- hydroxylated w-ZnO(0001) with a bridging OH coverage of 5.6 nm⁻², surface Zn atom (bonded to 3 O, and to N of the adsorbate; 1.3 Å below the adsorbate-free surface's top heavy atom) beside intact adsorbed trisilylamine, surface coverage 0.92 nm⁻²: r2SCAN ΔSCF on r2SCAN+rVV10 geometries (remark: its lab check passed, but had no case like this; the slab has an unscreened polarization field; at best metastable, as a reacted form is lower; a bond of the surface opens) final-state (screening) part of the Zn 2p3/2 shift (relative to the substrate's own line) -0.02 eV